Calculated properties

orthorhombic HfNF [Fmmm, no. 69] was studied in r2SCAN+rVV10, where its average volume per atom equals 13.2 Å3/atom.
Within HSE06, with the vacuum from r2SCAN+rVV10, the (0001) surface plane of rhombohedral silver zirconium bromide (Ag2ZrBr6) [R-3, no. 148] is found to have a HSE06-calculated ionization energy (IE) of 7.24 eV and an electron affinity χ calculated with HSE06 of 4.30 eV.
Within DFT-HSE06, orthorhombic CaPoO3 [Pnma, no. 62] is found to have a calculated lowest direct bandgap of 4.53 eV.
Within r2SCAN+rVV10, orthorhombic copper beryllium bromide (CuBeBr3) [C222, no. 21] is found to have a total magnetic moment per atom of 0.00 μ_B/atom.